| Formula | Symmetry | System | Theory | Result |
|---|---|---|---|---|
| Hf₃Zr₃IrSb₂ | P6̄2m, hexagonal | recoil-free γ-ray resonance absorption by antimony-121 | r2SCAN meta-GGA | isomer shift at Sb nuclei (InSb standard) 2.24 mm/s; Sb quadrupole coupling constant 0.48 mm/s; electric field gradient Vzz at Sb -1.10 ×10²¹ V/m²; EFG asymmetry parameter η at the Sb site 0.00 |
| alpha-CeAl₃ | P6₃/mmc, hexagonal | - | r2SCAN meta-GGA | spectral extent of optical hyperbolicity 0.00 eV; avg. Im ε_inter for λ from 800 to 2500 nm 42 |
| Y3Mg3Ag2Ga | P-62m | - | r2SCAN meta-GGA | plasma frequency 3.55 eV; Fermi-surface rms average of vF 4.09 ×10⁵ m/s; ρ0λ product 17.2 ×10⁻¹⁶ Ω m²; lowest Drude plasma frequency 2.75 eV; maximum Drude plasma frequency 4.77 eV; ρ0λ along the best axis 10.1 ×10⁻¹⁶ Ω m² |
| MgCoSi | P4/nmm, tetragonal | - | r2SCAN meta-GGA | bulk modulus B0 112 GPa |
| Y₈Zn₂S | C2/m, monoclinic | - | r2SCAN meta-GGA | average volume of yttrium atoms by Bader partitioning 26.2 Å^3; average volume of zinc atoms by Bader partitioning 35.5 Å^3; average volume of sulfur atoms by Bader partitioning 27.2 Å^3 |
| Rb₂PuI₄Br₂ | C2/m, monoclinic | - | r²SCAN+U | electric field gradient Vzz at Rb -1.70 ×10²¹ V/m²; EFG asymmetry parameter η at the Rb site 0.11; absolute value of eQV_zz/h at the rubidium nucleus 5.50 MHz; highest-frequency Rb NQR line 2.76 MHz; electric field gradient Vzz at I 16.9 ×10²¹ V/m²; EFG asymmetry parameter η at the I site 0.38 |
| V₄Cr₃Ir | P4/mmm, tetragonal | - | r2SCAN meta-GGA | saturation magnetization 0.076 T; spin polarization P at the Fermi energy -47 % |
| C₂₄H₃₂CuN₄O₆ | P1̄, triclinic | - | HSE06 hybrid DFT | calculated bandgap energy 3.91 eV |
| MgGaBi₂ | P4/mmm, tetragonal | - | r²SCAN+rVV10 | average volume per atom 25.8 Å3/atom |
| PbV(PO₄)₂ | C2/m, monoclinic | - | r²SCAN+U | P 3p orbital occupancy per atom 1.0; band center ε_3p − E_VBM of occupied P states -5.77 eV; O 2p orbital occupancy per atom 5.0; band center ε_2p − E_VBM of occupied O states -3.57 eV |
| Sr2Mg3InSn4 | P-4m2 | - | r2SCAN meta-GGA | mean atoms-in-molecules (AIM) charge on Sr 1.41 e; mean atoms-in-molecules (AIM) charge on Mg 1.46 e; mean atoms-in-molecules (AIM) charge on In -0.07 e; mean atoms-in-molecules (AIM) charge on Sn -1.78 e |
| C₈H₁₆N₂O₁₂Se₂V₂ | P1̄, triclinic | - | r²SCAN+rVV10 | single-crystal elastic constant C44 7.3 GPa; single-crystal elastic constant C55 13.1 GPa; single-crystal elastic constant C66 11.4 GPa; single-crystal elastic constant C14 5.8 GPa; single-crystal elastic constant C15 -6.3 GPa; single-crystal elastic constant C16 -7.9 GPa |